Computed values

When the gas-phase ion-pair formation e⁻ + PbOF2 → PbOF⁺ + F⁻ + e⁻ is calculated with B2GP-PLYP-D3(BJ)//ωB97X-D3(BJ) (remark: not checked against measurements; a ground state's spin is unsure), the thermochemical threshold at 0 K is 8.73 eV.
We ran rev-vdW-DF2//r2SCAN+rVV10 on GaMe3 adsorbed on dried amorphous SiO2, with strained, exposed Si and 1.4 free OH per nm² (coverage 0.69 per nm², reacted: split into GaC2H6 (on O) and CH3 (on Si), 1 Ga-C bond opened) (remark: the same calculation in r2SCAN+rVV10 missed its lab check; one small patch, and a learned potential made the glass; the surface is metastable, as it has a lower form; other products may be lower) and found that its reactive chemisorption energy, gas-phase reference (negative = exothermic) is -2.86 eV.
We ran harmonic transition-state theory on r2SCAN+rVV10//rev-vdW-DF2 on H₂_ads + F_ads -> HF_ads + H_ads on IrAl(110) (mixed Al/Ir-terminated) (remark: the same calculation in rev-vdW-DF2 missed its lab check on barriers; only an estimate, as no saddle converged) and found that its log10 of the site-normalized forward rate constant in s⁻¹ at unit coverages, 200 °C is 12.8, its log10 of the site-normalized forward rate constant in s⁻¹ at unit coverages, 300 °C is 12.4, its log10 of the site-normalized forward rate constant in s⁻¹ at unit coverages, 400 °C is 12.1 and its log10 of the backward rate constant in site⁻¹ s⁻¹ at 300 °C and unit coverages is 11.6.
When tantalum mononitride (No. 187) (WC-type structure, in biaxial tension in (10-10), equal strains in the plane, free along its normal) is calculated with r²SCAN, the lowest vibrational frequency of a small supercell biaxially strained by 12% (rigid translations removed, imaginary shown as negative) is 2.15 THz.
We ran LC-ωPBE on a Si dangling bond (backed by three Si, a centre of the Pb family) near the interface of SiO2 on Si(110) (0.9 Å into the Si from interface 1, total charge 0, reaction: Si• + NH3 → Si-NH2 + H) (remark: one path at one site in one model; the released atom ends up bonded, not free; an end point may not be fully relaxed; more than one step, with one saddle converged; the path dips below its start; not checked against measurements) and found that its E_a,fwd is 0.92 eV.
We ran RPBE//rev-vdW-DF2 on SiClF₃* → SiF₃* + Cl* on the Si-terminated tetragonal MoSi₂(112) surface and found that its E_TS − E(gas-phase reactant) is 0.91 eV.
We ran r²SCAN on an In atom (bonded to 5 O; to 6 O without the defect; 2.37 Å from the defect) at an O vacancy (charge 0; the missing O was bonded to 4 In; nearest metals In at 1.6 Å, In at 1.8 Å, In at 2.4 Å, In at 2.5 Å and In at 3.7 Å) in amorphous In₂O₃ (a-In₂O₃) (remark: not checked against measurements; a learned potential made the glass; with the core hole its sign may differ) and found that its initial-state contribution to the In 1s binding energy shift from the average over In atoms in the defect-free film is 0.17 eV and its initial-state In 1s core-level binding energy shift relative to the same atom in the defect-free structure is 0.43 eV.
We ran LAK with a full core hole on r2SCAN geometries on a hydroxyl's O at interstitial H (charge +1) in amorphous In-Ga-Zn oxide (In:Ga:Zn = 4:1:1) (remark: such values missed their lab check; a learned potential made the glass; some sites aren't minima in HSE06; some sites include a lasting rearrangement of the glass) and found that its shift of the onset of the O K-edge absorption (relative to the same atom without the defect, mean over the 3 sites where it's bonded to 2 In) is 2.08 eV, its E_onset(defect) − E_onset(defect-free) for the O K edge of the same atom, averaged over the 5 sites bound to 2 In and 1 Zn is 1.86 eV, its shift of the onset of the O K-edge absorption (relative to the same atom without the defect, mean over the 5 sites where it's bonded to 3 In) is 2.24 eV, its O K-edge XAS center-of-mass shift vs. the same atom with no defect (avg. of 16 sites) is 1.07 eV, its shift of the intensity-weighted mean energy of the oxygen K-edge absorption from the same atom's defect-free value, minimum over 16 sites is 0.76 eV and its shift in the center of gravity of the O K-edge absorption spectrum relative to the same atom in the defect-free structure, highest value among 16 sites is 1.36 eV.
We ran r²SCAN on an O-site vacancy (VO) in ordered Hf₀.₅Zr₀.₅O₂ (No. 7) (polar orthorhombic phase, Hf and Zr in alternate (001) planes, charge -2, on the O site with 2 Hf at 2.13 to 2.25 Å and 2 Zr at 2.13 to 2.26 Å) (remark: such values missed their lab check, which had only other elements; the frozen core may make Hf's shifts 10 to 20% too large) and found that its initial-state Hf 4f BE shift vs. pristine bulk (one atom, 2.1 Å from defect center) is -1.01 eV and its initial-state Hf 4f BE shift vs. pristine bulk (one atom, 2.2 Å from defect center) is -0.73 eV.
When the formation of [MnF₆]³⁻ and H₂O from [MnF₅(H₂O)]²⁻ and F⁻ in aqueous solution is calculated with ωB97M-V/SMD//B3LYP-D4 with 12 explicit outer waters (remark: this method missed its lab check; the method's mean absolute error on like measurements is 1.8 log units), the log10 of the stability constant at 25 °C is -4.2 and the ΔG° of reaction at 25 °C is 24.2 kJ mol⁻¹.
We ran RPBE//PBE0-D3(BJ) on the gas-phase reaction Ru(CH3)Cp(CO)2 → RuCp(CO)2 + CH3 (remark: not checked against measurements) and found that its ΔH_rxn at 298 K is 197.3 kJ mol⁻¹.
We ran r2SCAN+rVV10 on the reaction TiCl4 → TiCl3* + Cl* (with one of the surface's OH pulled off it and onto the Ti, so that the unit has no bond to the surface) on native copper oxide modeled as Cu₂O(100) with 5.6 bridging OH nm⁻² (1.43 nm² cell) (remark: this method missed its lab check on barriers) and found that its apparent barrier (transition state vs. separated reactants) is -1.27 eV.
When an O atom (bonded to 2 In and 1 Ga at 1.84 to 2.24 Å) in In-Ga-O in the amorphous phase (In:Ga at. ratio 1:1) (defect-free, quenched sample 1) is calculated with HSE06 on r2SCAN geometries (remark: such values missed their lab check; a learned potential made the glass), the nuclear quadrupole coupling constant C_Q of ¹⁷O is 5.86 MHz.
We ran r²SCAN on an O atom (bonded to 2 In and 1 Ga; to 2 In and 2 Ga without the defect; 2.56 Å from the defect) at an O vacancy (charge +2; the missing O was bonded to 4 In; nearest metals In at 2.4 Å, In at 2.6 Å, In at 2.6 Å, In at 2.7 Å and Ga at 3.8 Å) in In-Ga-Zn oxide (amorphous, 3:2:1 metal atomic ratio) (remark: such values missed their lab check; a learned potential made the glass) and found that its nuclear quadrupole coupling constant C_Q of ¹⁷O is 4.71 MHz and its EFG asymmetry parameter η is 0.32.
When gaseous RuHCl (name: chlorohydridoruthenium) is calculated with ωB97X-D3(BJ) (remark: a ground state's spin is unsure), the distance between Ru and H is 1.679 Å, the distance between Ru and Cl is 2.262 Å and the ∠Cl–Ru–H is 156 deg.
When a free-standing (010) film of 6 cation layers cut from polar orthorhombic (Pca21) ZrO2 (polar axis c, in-plane lattice relaxed, with areas as cut, bare) is calculated with HSE06 on r2SCAN+rVV10 geometries (remark: not checked against measurements; the k-mesh can miss a band edge), the E_vac − E_CBM(bulk) averaged over both faces is 3.02 eV.
We ran DFT-LDA on the Ruddlesden-Popper phase Sr₂TiO₄ ((001) film at -0.5% biaxial strain, space group I4/mmm) (remark: not checked against measurements) and found that its E(strained) − E(stress-free) is 4.4 meV per formula unit and its ⟨σ_∥⟩ (tension positive) is -1.6 GPa.
We ran PBEsol ΔSCF on r2SCAN+rVV10 geometries on a surface Ru atom (bonded to O and 9 Ru, and to 2 C of the adsorbate; 0.9 Å below the adsorbate-free surface's top heavy atom; one of 2 alike) beside the adsorbed product of the step Ru(EtCp)2 → Ru(EtCp)* + EtCp* on (2×2)-O_hcp/Ru(0001) at θ_O = 0.25 (coverage 0.99 per nm²) (remark: its lab check passed, but had no case like this; the product may have lower forms) and found that its Ru 3d5/2 binding energy (referenced to the Fermi level, calibrated to one measured line) is 280.09 eV and its ruthenium 3d5/2 core-electron binding energy shift (ΔCEBE) from the same level in the substrate is 0.10 eV.
When wurtzite AlN with Mg on 12.5% of the cation sites and Hf on 12.5% of the cation sites, with the dopants confined to every second basal plane (stress-free, Al36Mg6Hf6N48 cell) is calculated with GGA-PBEsol (remark: the same calculation in r2SCAN+rVV10 missed its lab check), the ε_∞,⊥ is 5.10 and the out-of-plane optical dielectric constant (parallel to c) is 5.31.
When a free-standing 0.96 nm thick (100) film of Ir (Fm-3m) (5 atomic layers, 300 K, current along [001]) is calculated with r²SCAN (remark: not checked against measurements), the Sharvin conductance per unit width with E_F shifted by -0.2 eV is 21.4 G₀/nm, the Sharvin conductance per unit width with E_F shifted by -0.1 eV is 21.3 G₀/nm, the Sharvin conductance per unit width with E_F shifted by +0.1 eV is 21.6 G₀/nm and the Sharvin conductance per unit width with E_F shifted by +0.2 eV is 22.1 G₀/nm.
We ran RPBE//rev-vdW-DF2 on CH₂OH* → HCHO* + H* on the Si-terminated Mo₃Si(110) surface (remark: not checked against measurements) and found that its reaction energy relative to isolated adsorbed species, without coadsorbate interactions is 0.18 eV.
We ran transition-state theory on HSE06-D3(BJ)//r2SCAN+rVV10 on the reaction Ru(EtCp)2 → C14H17Ru* + H* (by C-H scission, and then H2O leaves to the gas; Ru(EtCp)2 = bis(ethylcyclopentadienyl)ruthenium) at a full inhibitor layer of aniline (bound by aniline + OH* → C6H6N* + H2O; 3.6 per nm²), less one molecule per cell, on wurtzite CoO(0001) with 5.7 bridging OH per nm² (a model of native cobalt oxide) (1.40 nm² cell, gas at 10 Pa) (remark: not checked against measurements; an unconfirmed saddle; other bonds change too; the reference layer relaxed to a lower form; with estimated vibrations) and found that its log10(net TOF / s⁻¹) at 150 °C, without competing reactions is -18.1, its log10(net TOF / s⁻¹) at 250 °C, without competing reactions is -14.1 and its log10(net TOF / s⁻¹) at 350 °C, without competing reactions is -11.4.
When the band of the antisymmetric deformation of CH3 bonded to Si (mixed with the antisymmetric deformation of CH3 bonded to Al and Si; 4 modes per cell) at the reacting site after the step SiMe3(NMe2) → SiMe3* + NMe2* on bare AlN(10-10) (0.9 nm² cell) is calculated with GGA-PBEsol (remark: not checked against measurements; the product may have lower forms; rough, from few k-points), the integrated IR absorption intensity per cell, summed over both in-plane polarisations is 19 km/mol.
When Zn/O co-substituted zinc-blende GaN with cation-site Zn and anion-site O fractions of 8.33% and 8.33% respectively (stress-free, one quasi-random Ga44Zn4N44O4 cell) is calculated with r2SCAN+rVV10, the cell volume normalized per cation site is 22.71 Å³.
We ran RPBE//r2SCAN+rVV10 on a full inhibitor layer of (dimethylamino)trimethylsilane (bound by SiMe3(NMe2) → SiC5H14N* + ½ H2) on bare TiN(100) slab (1.78 nm² cell, 2.2 molecules per nm²) (remark: r2SCAN+rVV10 missed its lab check on layers' densities and losses; its electronic state is in doubt; this layer may not form) and found that its average reaction energy per molecule is 1.32 eV and its re-adsorption reaction energy of the least strongly bound molecule is 1.75 eV.
We ran HSE06 on r2SCAN+rVV10 geometries on a parallel bilayer of CdI2-type CaCl2 on InSe in AbbA BcA stacking (sites lettered from the bottom, anions in capitals, strained to a common lattice) (remark: not checked against measurements) and found that its theoretical band gap is 2.3 eV.
When an O atom (bonded to 1 In, 1 Ga and 2 Zn; 3.08 Å from the defect) at interstitial H (charge +1; as a hydroxyl; nearest metals Zn at 2.3 Å, Ga at 2.5 Å, Zn at 2.6 Å, Ga at 2.7 Å and Zn at 3.4 Å) in amorphous InGaZnO4 is calculated with r²SCAN (remark: such values missed their lab check; a learned potential made the glass), the nuclear quadrupole coupling constant C_Q of ¹⁷O is -2.90 MHz and the EFG asymmetry parameter η is 0.54.
We ran RPBE on r2SCAN geometries on Nb substituting for Ta in amorphous Ta₄N₅ (mean over sites) (remark: not checked against measurements; a learned potential made the glass; sites were chosen for an easy hop of the host's atom) and found that its energy gained on bringing a Ta vacancy from far away to a neighbouring site is -0.12 eV, its migration energy for exchange with a neighbouring Ta vacancy is 0.91 eV and its ΔQ relative to Ta self-diffusion (ΔE_m − E_b, vacancy mechanism, E_b > 0 for attraction) is 0.08 eV.
We ran ωB97M-V without VV10//ωB97X-D3(BJ) on gaseous AlCl2(OSiMe3) (name: dichloro(trimethylsiloxo)aluminium) (remark: not checked against measurements) and found that its static isotropic electronic polarizability α_iso is 16.8 Å³.
When interstitial N (Nᵢ) in zinc(II) oxide is calculated with r2SCAN with HSE06 band edges (remark: a lower state may be missing), the 0–0 transition energy for hole capture starting from charge state 0 is 1.96 eV, the lattice reorganization energy λ (h⁺ capture, initial q = 0) is 0.84 eV, the average phonon energy ⟨ħω⟩ for hole trapping at a defect of charge 0 is 82 meV, the lower bound to the Huang-Rhys S factor for hole capture at a centre in charge state 0 is 10.2, the ΔE_b (classical, nonradiative hole capture, q = 0) is 0.38 eV and the emission bandwidth at 300 K for hole capture by a center of charge 0 is 0.64 eV.
We ran GGA-PBEsol on polar orthorhombic (Pca21) Hf₀.₅Zr₀.₅O₂ with Gd on 6.25% of the cation sites and compensating vacancies on 1.56% of the O sites ((001) film at -3% biaxial strain, one quasi-random Hf15Zr15Gd2O63 cell, single domain, axis 1 the long one and 3 along the polarization as counted from fluorite) (remark: not checked against measurements) and found that its elastic stiffness coefficient c11 (Voigt notation) is 435 GPa, its elastic stiffness coefficient c22 (Voigt notation) is 366 GPa, its elastic stiffness coefficient c33 (Voigt notation) is 407 GPa, its elastic stiffness coefficient c23 (Voigt notation) is 150 GPa, its elastic stiffness coefficient c13 (Voigt notation) is 148 GPa and its elastic stiffness coefficient c12 (Voigt notation) is 208 GPa.
We ran transition-state theory on optB88-vdW//r2SCAN+rVV10 (no better than guessing on published processes) on the initial uptake of tetrakis(dimethylamido)zirconium after the inhibitor aniline (100 Pa; a layer with a one-molecule gap in each cell wherever it stays) on bare tungsten(110) versus amorphous SiO₂, OH coverage 4.1 nm⁻² (precursor at 10 Pa) (remark: r2SCAN+rVV10 missed its lab check on sticking probabilities; first steps on ideal surfaces, not a film's selectivity; one patch of a glass that a learned potential made; the slab has a lower form; this approach missed its lab check on selectivity; uptake on SiO2 may be too high; uptake on W(110) may be too high) and found that its base-10 logarithm of the uptake rate on W(110) relative to SiO₂ at 150 °C is 0.0, its base-10 logarithm of the uptake rate on W(110) relative to SiO₂ at 250 °C is 0.0 and its base-10 logarithm of the uptake rate on W(110) relative to SiO₂ at 350 °C is 0.0.